Computed values

SrMo0.25Cr0.75O4 (space group I41/a, tetragonal), random substitutional alloy by r2SCAN meta-GGA → average Mo–O bond length 1.77 Å, average Cr–O bond length 1.64 Å
monoclinic HfO2 (space group P21/c, monoclinic), N_O by HSE06 hybrid DFT → transition level (4+/2+) above E_v 1.26 eV, transition level (4+/2+) below E_c 4.43 eV, transition level (2+/-) above E_v 1.71 eV, transition level (2+/-) below E_c 3.97 eV
SrZnPF (space group P4/nmm), (100) surface, ending in SrZnPF over SrZnPF by r2SCAN meta-GGA → change in distance of the outermost Sr atoms from the slab midplane on relaxation -0.17 Å, change in distance of the outermost Zn atoms from the slab midplane on relaxation -0.26 Å, change in distance of the outermost P atoms from the slab midplane on relaxation 0.03 Å, change in distance of the outermost F atoms from the slab midplane on relaxation 0.14 Å
K2AgAs3Se6 (space group P21/c, monoclinic) by r²SCAN+rVV10 → closest As–Se contact distance 2.33 Å, closest Ag–Se contact distance 2.63 Å, closest K–Se contact distance 3.32 Å
BaS2O7(001) slab (space group P-1, triclinic), outermost layer a half-occupied layer of Ba, subsurface 3 O, from the bulk band edges by HSE06 hybrid DFT → CBM depth below vacuum 0.5 eV
Ruddlesden-Popper Rb2CdCl4, Cd_i by HSE06 hybrid DFT (remark: further charges may be stable) → transition level (2+/0) above E_v 3.31 eV, transition level (2+/0) below E_c 1.28 eV
Cr3Al4 (space group I4/mmm), (101) surface, ending in Al over Cr and Al by r2SCAN meta-GGA → surface formation energy 1.8 J/m²
Bi3SbTe3 (space group R-3m), random alloy by r²SCAN+rVV10 → ΔE_f -0.2 eV atom⁻¹
Y2Pd2In (space group P4/mbm), (110) surface, ending in half a plane of In over Y by r2SCAN meta-GGA → change in distance of the outermost In atoms from the slab midplane on relaxation -0.17 Å
Ca4Ir8As7(100) slab (space group P21/m, monoclinic), outermost layer Ca, subsurface As by r2SCAN meta-GGA → electron work function 3.4 eV
ZnSnAs1.5P0.5 (space group I-42d, tetragonal), random substitutional alloy by r²SCAN+rVV10 → average Zn–As bond length 2.45 Å, average Zn–P bond length 2.37 Å, average Sn–As bond length 2.61 Å, average Sn–P bond length 2.54 Å
TiFeRuSi (space group F-43m, cubic), C_Si, in the growth that favours it most by r²SCAN with HSE06 band edges → formation energy ΔE_f with the Fermi level at the center of the bandgap 5.19 eV